Computed values

* Bi5Br4I4La3O8 [Cmm2]: hybrid DFT (HSE06) theoretical band gap 3.1 eV
* AlBaO4Pr [P2_12_12_1]: DFT (r2SCAN) modulus of rigidity (G) 62 GPa, Young modulus 157 GPa
* K3Sr16Sm5As2S22 [C2/m]: hybrid DFT (HSE06) (remark: 4f levels left out) theoretical Eg (with SOC) 1.89 eV
* Ca3CdO4 [P4/nmm]: r2SCAN+rVV10 magnetization M 0.0 μB per atom
* zirconium monotelluride (ZrTe) [R-3m]: DFT (r2SCAN) largest atomic magnetic moment 0.33 Bohr magnetons, net magnetization 0.02 T, absolute spin polarisation at the Fermi level 20 %, energy by which FM order is favored over the best competing order 6 meV per magnetic atom
* CsF18K5Mg6 [C2/m]: r2SCAN+rVV10 heat of formation -3.6 eV per atom
* Hf4Os3Re [Im-3m]: DFT (r2SCAN) bulk modulus K 233 GPa
* RbIn9As8Te2 [P-4m2]: r2SCAN+rVV10 V/N 30 A^3/atom